First-principles data

HSE06 run on cubic C (Fd-3m), Cd_C center, charge 0, spin 1, about C3v symmetry, nucleus: Cd with 12 C at 1.89 to 2.57 Å, part of the defect, 1.92 Å from the atom with the most spin (remark: the isotropic part lacks core polarization) finished: isotropic ¹¹¹Cd hyperfine coupling a = 385 MHz, axial ¹¹¹Cd hyperfine coupling b (A∥ = a + 2b) = 82.9 MHz
PBEsol on HSE06 geometries run on alpha-Al2O3 (R-3c), Cd_Al center, charge 0, spin 1/2, about C1 symmetry, nucleus: Cd with 6 O at 2.03 to 2.23 Å, part of the defect, 2.18 Å from the atom with the most spin (remark: the isotropic part lacks core polarization) finished: isotropic ¹¹¹Cd hyperfine coupling a = 193 MHz, axial ¹¹¹Cd hyperfine coupling b (A∥ = a + 2b) = -54.9 MHz